- TaW3 (space group Ama2): r2SCAN+SOC (remark: doubtful: it includes the strain energy of another functional's geometry) heat of formation 0.06 eV per atom